Simulation summary

beta-Si3N4 [P63/m], P on Si's site next to a vacancy of Si, charge -3, atom: P with 4 N at 1.50 to 1.72 Å, part of the defect / r²SCAN ΔSCF (remark: such values missed their lab check, which had only other elements) / P 2p BE shift referenced to the phosphorus-on-silicon defect with charge +1 -2.91 eV / initial-state P 2p binding-energy shift with respect to the P_Si defect with charge +1 -2.90 eV / final-state screening term in ΔE_B(P 2p) relative to P_Si(q = +1) -0.01 eV
zinc blende Si0.5Ge0.5, Si-site vacancy paired with a P substitutional on Ge (V_Si–P_Ge), an ordered alloy, charge +1, atom: P with 3 Si at 2.29 to 2.31 Å, part of the defect / r²SCAN ΔSCF (remark: such values missed their lab check, which had only other elements; one k-point can split like atoms by about 0.3 eV) / P 2p BE shift referenced to the phosphorus-on-germanium defect with charge +1 -1.23 eV / initial-state P 2p binding-energy shift with respect to the P_Ge defect with charge +1 -1.32 eV / final-state screening term in ΔE_B(P 2p) relative to P_Ge(q = +1) 0.09 eV
4H-SiC [P63mc], F on C's site next to P on C's site, 4H polytype, charge +2, on the C site with 4 Si at 1.89 Å, atom: P with 4 Si at 2.16 to 2.22 Å, part of the defect / PBEsol ΔSCF on r²SCAN geometries (remark: such values missed their lab check, which had only other elements) / P 2p BE shift referenced to the phosphorus-on-silicon defect with charge +1 -2.38 eV